formula; case; theory; remark; activation energy for molecular desorption from the Arrhenius equation at 250 °C [eV]; log10 k_des (k_des in s⁻¹) for desorption of the intact molecule at 150 °C; log10 k_des (k_des in s⁻¹) for desorption of the intact molecule at 250 °C; log10 k_des (k_des in s⁻¹) for desorption of the intact molecule at 350 °C
a-SiO₂ with a surface OH coverage of 4.1 per nm²; "tetrakis(dimethylamido)hafnium adsorbed on a full inhibitor layer of bis(dimethylamino)dimethylsilane (bound by SiMe2(NMe2)2 + H* → SiC4H12N* + C2H7N; 2.1 per nm²), less one molecule per cell,, supercell area of 1.45 nm²"; transition-state theory on HSE06-D3(BJ)//r2SCAN+rVV10; "not checked against measurements; one patch of a glass that a learned potential made; the reference layer relaxed to a lower form; the slab has a lower form; with estimated vibrations"; 0.80; 9.6; 11.4; 12.6